DFT results

Formula	Method	Remark	Result
orthorhombic AgCuS(010) covered by cubic CsPbCl3(100)	r2SCAN+rVV10	-	work of separation per unit area 0.47 J m-2; shortest interatomic distance across the interface 2.23 angstrom; interface dipole potential step ΔV -1.55 eV
tetragonal AlInP2(100) [zincblende (110)] covered by monoclinic MoO2(10-1)	r2SCAN+rVV10	this method failed a lab check: work of separation	work of separation per unit area 1.35 J m-2
cubic SiGe(110) covered by cubic LaRh2(110)	r2SCAN+rVV10	this method failed a lab check: work of separation	work of separation per unit area 3.38 J m-2
orthorhombic Sr2SnS4(010) covered by rhombohedral InSe(0001)	r2SCAN+rVV10	-	work of separation per unit area 0.24 J m-2; shortest interatomic distance across the interface 3.11 angstrom; interface dipole potential step ΔV 0.18 eV
cubic ZrO2(111) covered by cubic CoSi(111)	r2SCAN+rVV10	this method failed a lab check: work of separation	work of separation per unit area 1.96 J m-2
hexagonal GaN(11-20) covered by cubic Ca(110)	r2SCAN+rVV10	this method failed a lab check: work of separation	work of separation per unit area 2.04 J m-2
tetragonal NbO2(100) covered by rhombohedral RbHoO2(0001)	r2SCAN+rVV10	-	work of separation per unit area 0.38 J m-2; shortest interatomic distance across the interface 3.02 angstrom; interface dipole potential step ΔV -2.32 eV
cubic K2Pt(111) covered by tetragonal Zr2Ni(110)	r2SCAN+rVV10	this method failed a lab check: work of separation	work of separation per unit area 2.03 J m-2